First-principles data

HISS run on baddeleyite-type hafnium dioxide, P on the O site, O site, CN = 3 (Hf), d_avg = 2.08 Å, M = 1 μB (q = +6), 0 μB (q = +5), metastable at q = +5 (remark: it has rearranged away from the named sites; one charge is never the lowest (negative U); an unsure charge correction; this method missed its lab check) finished: transition level above valence band (+6/+5) = 1.91 eV, transition level below conduction band (+6/+5) = 4.66 eV